compound	symmetry	case	functional	remark	result	measured
hexagonal ZrIrSi	P6̄2m	-	vdW-DF-C09	-	density of states N(E) averaged over approximately E_F ± 0.2 eV 0.502 states/eV per atom	-
monoclinic LaZnSi₂	P2₁/m	-	r2SCAN meta-GGA	-	mean atomic volume 20.0 Å3/atom	-
cubic MgCo₆GaC₂	Fm3̄m	+1.5% strain applied along the [111] axis	BEEF-vdW	-	density of states N(E) averaged over approximately E_F ± 0.2 eV 0.650 states/eV per atom; spin polarisation in the vicinity of the Fermi level -42.23 %; largest local spin magnetic moment μ_spin 0.220 μ_B	-
orthorhombic Fe₄Co₃Pt₂	Imm2	-	PET-OMat-S (machine-learned potential)	-	heat of formation -0.06 eV atom⁻¹	-
monoclinic Ti₃Al₇	C2/m	(001) biaxial strain, ε = -3.6%	OFR2	-	theoretical bandgap energy 0.00 eV	-
tetragonal Nb₅Mo₃	P4/mmm	-	DFT (PBEsol)	doubtful: it relaxed to a cell whose proportions differ from the given one's by over 8%	mean atomic volume 16.6 Å3/atom	-
orthorhombic AlMnSb₂O₈	Cmmm	-	PET-OMat-S (machine-learned potential)	-	polycrystalline shear modulus in the Voigt-Reuss-Hill approximation 83.37 GPa; VRH Young's modulus 213.2 GPa; Voigt-Reuss-Hill Poisson ratio ν_VRH 0.279; longitudinal sound velocity v_l (polycrystalline) 6.961 km/s; aggregate shear-wave velocity V_S 3.856 km/s; Θ_D (elastic) 571.8 K	-
rhombohedral Pb₃BiO₆	R3̄	-	SevenNet-l3i5 (machine-learned potential)	-	lowest ω_opt(Γ) (< 0 if imaginary) 63.98 cm-1	-
tetragonal Pt₂Pd₃Cu	P4/mmm	-0.8% strain applied along the [100] axis	r2SCAN meta-GGA	-	density of states N(E) averaged over approximately E_F ± 0.2 eV 1.435 states/eV per atom; E_strain 0.543 meV/atom; uniaxial stress (tension positive) -1.515 GPa	-
monoclinic Ge₃Si₄C₃	Cm	(100) biaxial strain, ε = +1%	HSE06 hybrid DFT	-	density of states N(E) averaged over approximately E_F ± 0.2 eV 0.075 states/eV per atom; E_strain 2.022 meV/atom; mean in-plane stress σ_∥ (positive = tensile) 2.123 GPa	-
rhombohedral CdZnSSe	R3m	-	DFT-LDA	-	heat of formation -0.69 eV atom⁻¹	-
monoclinic C₅H₆O₂	P2₁/c	under 1.5 GPa	r²SCAN+D3(BJ)	-	first-shell C bond distance (max.) 1.457 Å	-
IrNi3Ge2Si2	Pm	-1.2% uniaxial strain along [001]	r2SCAN meta-GGA	-	mean atomic volume 13.2 Å3/atom	-
orthorhombic Ga₃Al₂AsNP₃	C222₁	-	r2SCAN meta-GGA	-	theoretical direct gap E_g,dir 1.529 eV	-
Nb2Ag	P4/nmm	-	DFT (PBEsol)	-	bulk modulus B 169 GPa	-
monoclinic InGaAlSb₃	Cm	+3% strain applied along the [001] axis	TPSSh	-	theoretical direct gap E_g,dir 0.775 eV	-
YCuO3	R-3c	-	r2SCAN meta-GGA	-	crystal density 6.254 g/cm^3; ⟨d_NN⟩ 2.001 Å; a 5.426 Å; cell parameter along the c axis 12.52 Å; mean distance between the yttrium site and the 9 closest atoms 2.515 Å	-
trigonal BaMoV₂O₈	P3̄m1	-	DFT (PBEsol)	-	heat of formation -2.51 eV atom⁻¹	-
Sb2S3	P21/m	-	HSE06 hybrid DFT	-	theoretical direct gap E_g,dir 1.770 eV	Sb2S3 (Pnma): smallest direct gap = 1.72 eV (single crystal, optical absorption)
Ga7AlN8	Cm	at 2 GPa	r2SCAN meta-GGA	-	a 21.33 Å; b 3.168 Å; cell parameter along the c axis 5.486 Å; crystal density 5.815 g/cm^3; ⟨d_NN⟩ 1.926 Å; minimum distance from Al to its nearest neighbors 1.890 Å	-
MgBi2O4	C2/m	at 6 GPa	LAK	-	theoretical direct gap E_g,dir 2.861 eV	-
tetragonal BaRu₂SiP	I4mm	-1% strain applied along the [001] axis	r2SCAN meta-GGA	-	density of states N(E) averaged over approximately E_F ± 0.2 eV 0.404 states/eV per atom; E_strain 0.342 meV/atom; uniaxial stress (tension positive) -0.621 GPa	-
trigonal Pb₇Bi₂	P3̄1m	-	r2SCAN meta-GGA	-	mean atomic volume 31.4 Å3/atom	-
trigonal ScInAl₂N₄	P3m1	-	DFT (PBEsol)	-	directional harmonic mean hole mass ⟨1/m_h*⟩⁻¹ 0.728 m0; polycrystalline shear modulus in the Voigt-Reuss-Hill approximation 70.15 GPa; VRH Young's modulus 184.3 GPa; single-crystal elastic constant C11 266.6 GPa; single-crystal elastic constant C12 114.2 GPa	-
PtCoO₂ delafossite	-	-1.5% strain applied along the [0001] axis	DFT (PBEsol)	-	lowest ω_opt(Γ) (< 0 if imaginary) 162.8 cm-1	-
tetragonal TiAu₂Ga	P4/mmm	-	DFT (PBEsol)	-	density of states N(E) averaged over approximately E_F ± 0.2 eV 0.693 states/eV per atom; average Fermi velocity 4.707 10⁵ m/s; spin polarisation in the vicinity of the Fermi level -2.82 %; single-crystal elastic constant C11 158.2 GPa; single-crystal elastic constant C12 104.3 GPa; single-crystal elastic constant C13 116.6 GPa	-
Pt3S2Se2Te2	P3m1	+3% uniaxial strain along [11-20], other dimensions held	rev-vdW-DF2	doubtful: the k-mesh, or the interpolation on it, may be too coarse	density of states N(E) averaged over approximately E_F ± 0.2 eV 0.341 states/eV per atom	-
monoclinic Ga₄AlN₃As₂	Cm	in the unit cell of In₄AlN₃As₂	HSE06 hybrid DFT	-	theoretical bandgap energy 0.00 eV	-
rhombohedral Sn₂LaTaO₆	R3̄	-	DFT (PBEsol)	-	conduction-band effective mass 0.47 m0	-
orthorhombic In₃B₃N₄P₂	Amm2	under 5 GPa	r²SCAN+D3(BJ)	-	mean atomic volume 13.8 Å3/atom	-
Zr2IrCo3	R-3m	-	vdW-DF-C09	-	density of states N(E) averaged over approximately E_F ± 0.2 eV 1.198 states/eV per atom	-
trigonal Ga₄Al₂As₃Sb₃	P3m1	(0001) biaxial strain, ε = +3%	MACE-MPA-0 (machine-learned potential)	-	E_strain 15.90 meV/atom; mean in-plane stress σ_∥ (positive = tensile) 3.049 GPa	-